PBEsol ΔSCF on r2SCAN geometries run on monoclinic ZrO2 in P2_1/c, (Cl_O–Y_Zr) defect complex, charge 0, on the O site with 3 Zr at 2.05 to 2.16 Å, atom: Zr with 6 O at 2.05 to 2.28 Å and 1 Cl at 2.44 Å, 2.4 Å from the defect (remark: such values missed their lab check, which had only other elements) finished: core-level Zr 3d binding-energy shift (relative to the perfect crystal) = 0.01 eV
HSE06 ΔSCF run on o-Hf0.5Zr0.5O2(100)/a-SiO2 heterostructure, Zr atom (bonded to 6 O at 1.98 to 2.41 Å; 7.3 Å from the defect's centre; 1.5 Å into the orthorhombic Hf0.5Zr0.5O2 from the interface) at an O vacancy with added H (charge +3; 1.4 Å into the amorphous SiO2 from the interface) in a stack (remark: atoms' shifts narrowly missed their lab check; one small model of the interface; the alloy is an ordered stand-in; includes a wider rearrangement of the stack; atoms move off their sites; the passivant doesn't stay bonded at the defect) finished: core-level Zr 3d binding-energy shift (relative to the mean line inside the orthorhombic Hf0.5Zr0.5O2 without the defect) = 0.95 eV